DFT results

We ran HSE06 on LiScPb2O6 (R3) and found that its calculated VBM–CBM gap is 2.27 eV.
When LiIrS2 (No. 166) is calculated with DSH, the calculated lowest direct bandgap is 2.508 eV.
When Zr2Al3 (Fdd2) is calculated with PBEsol, the electron-phonon interaction constant lambda is 0.326 and the electron mean free path (EMFP) at 300 K is 5.617 nm.
When LuScSe2 (No. 166) is calculated with MS-B86bl, the formation energy per atom is -1.54 eV per atom.
When Mg2Si2PSbAs2 (No. 5) is calculated with LDA, the directionally averaged hole effective mass (harmonic mean) is 0.231 m_e and the alloy formation enthalpy from the C2 parent compounds Mg2Si2PAs3 and Mg2Si2PSb3 is 7.245 meV/atom.
When BaSrBiF (No. 129) (fixed BaCaBiF cell) is calculated with PBEsol+D3, the calculated lowest direct bandgap is 0.539 eV.
When Al2Se5 (No. 87) (biaxially strained by +1% in the (001) plane, cell otherwise fixed) is calculated with r²SCAN, the energy difference ΔE with respect to the unstrained lattice is 0.653 meV/atom and the direction-averaged in-plane stress σip (positive for tension) is 0.403 GPa.
When Ta5Zr (Cmmm) is calculated with HSE06, the calculated VBM–CBM gap is 0.00 eV.
When CoAl2 (No. 225) is calculated with HSE06, the V/N is 14.6 Å3/atom.
We ran PBEsol on Ge8S3Se4Te (No. 160) (remark: doubtful: it relaxed to a cell whose proportions differ from the given one's by over 8%) and found that its elastic stiffness constant C33 is 55.78 GPa, its elastic stiffness constant C44 is 40.68 GPa, its Poisson's ratio (Voigt–Reuss–Hill average) is 0.231, its longitudinal wave velocity of the polycrystalline aggregate is 4.114 km/s, its polycrystalline shear wave velocity is 2.433 km/s and its ΘD (elastic) is 289.0 K.
We ran MACE-MPA-0 (machine-learned potential) on Mg3Cd3Se5Te (P3m1) and found that its GH is 14.94 GPa, its Young's modulus (Voigt–Reuss–Hill average) is 39.93 GPa, its elastic stiffness constant C11 is 61.48 GPa, its elastic stiffness constant C12 is 33.38 GPa, its elastic stiffness constant C13 is 27.28 GPa and its elastic stiffness constant C33 is 67.86 GPa.
When NbRhIr2 (No. 123) is calculated with r²SCAN, the formation energy per atom is -0.65 eV per atom.
We ran WC on LiGeP2 (I-42d) and found that its density of states N(E) averaged over approximately EF ± 0.2 eV is 0.724 states/eV per atom.
We ran vdW-DF2 on TiZn2Ga (No. 123) and found that its elastic stiffness constant C13 is 46.75 GPa, its elastic stiffness constant C33 is 125.8 GPa, its elastic stiffness constant C44 is 52.43 GPa, its Poisson's ratio (Voigt–Reuss–Hill average) is 0.246, its longitudinal wave velocity of the polycrystalline aggregate is 4.749 km/s and its polycrystalline shear wave velocity is 2.756 km/s.
When Cs2BaCaZnSe4 (No. 8) (+2% (010) biaxial strain) is calculated with DD-r2SCANH, the calculated VBM–CBM gap is 3.44 eV.
When MgCdZn2 (I4/mmm) is calculated with PBEsol, the elastic stiffness constant C33 is 77.14 GPa, the elastic stiffness constant C44 is 11.25 GPa, the Drude plasma energy ħω_p averaged over directions is 9.324 eV, the intraband plasma energy for polarisation parallel to the basal plane is 9.180 eV, the ωp ∥ c is 9.605 eV and the orientationally averaged ρλ figure of merit is 7.887 10⁻¹⁶ Ω m².
When ZnInAlS4 (No. 82) is calculated with HSE06, the calculated VBM–CBM gap is 3.39 eV.
We ran LDA on BaRhCoAs2 (I-4m2) (remark: doubtful: it includes the strain energy of another functional's geometry) and found that its formation energy per atom is -0.71 eV per atom.
When Sr2TiAlO6 (No. 225) is calculated with MACE-MPA-0 (machine-learned potential), the wavenumber of the lowest-lying optical phonon at the Brillouin zone centre (negative if imaginary) is 125.3 cm^-1.
When TaPd (No. 129) (+1.5% (001) biaxial strain) is calculated with r2SCAN+rVV10, the V/N is 16.5 Å3/atom.
We ran r²SCAN on BeAg2TiS4 (No. 121) and found that its static dielectric constant is 11.1.
We ran r2SCAN+D3(BJ) on CdInPS (No. 160) and found that its calculated VBM–CBM gap is 1.15 eV.
When monoclinic silicon arsenide (No. 12) (under 1.5 GPa pressure) is calculated with rVV10 (remark: without LO-TO splitting), the highest Γ-point phonon frequency is 497 cm^-1.
We ran PBEsol on alpha-tin monosulfide (No. 62) (under 4 GPa pressure) (remark: doubtful: the gap is so narrow that the bands may be crossed or inverted) and found that its calculated lowest direct bandgap is 0.373 eV. Experiment gives SnS (orthorhombic, Pnma) at ambient pressure a smallest direct gap of 1.3 eV (bulk).
We ran HLE17 on Zr2Nb2SnGe (No. 63) and found that its density of states N(E) averaged over approximately EF ± 0.4 eV is 0.645 states/eV per atom.
When In3AlAs3Sb (No. 160) is calculated with PBEsol, the elastic stiffness constant C44 is 23.32 GPa, the Poisson's ratio (Voigt–Reuss–Hill average) is 0.300, the empirical Vickers hardness estimate is 3.784 GPa, the longitudinal wave velocity of the polycrystalline aggregate is 4.083 km/s, the polycrystalline shear wave velocity is 2.184 km/s and the ΘD (elastic) is 238.1 K.
When Ba2Au2CoO2Se2 (No. 139) is calculated with HSE06 (remark: doubtful: it relaxed to a cell whose proportions differ from the given one's by over 8%), the calculated VBM–CBM gap is 0.71 eV.
We ran HSE12 on NbCu3 (No. 221) and found that its density of states N(E) averaged over approximately EF ± 0.2 eV is 0.742 states/eV per atom and its mean Fermi speed is 3.065 10⁵ m/s.
We ran SCAN on GeSi2 (No. 119) (-2% (001) biaxial strain) and found that its V/N is 20.3 Å3/atom.
We ran r²SCAN on CsRbAl2S4 (No. 5) (ε = -3% along [010], all other strain components zero) and found that its mean nearest-neighbor separation is 2.572 angstrom, its shortest bond length from Rb to its first coordination sphere is 3.535 angstrom and its distance from rubidium to the furthest atom in its first coordination sphere is 3.679 angstrom.
When CsPb2F5 (No. 139) is calculated with r2SCAN+rVV10+SOC, the directionally averaged hole effective mass (harmonic mean) is 1.484 m_e.
When MnIn2S2Se2 (No. 1) is calculated with HSE06, the formation energy per atom is -0.81 eV per atom.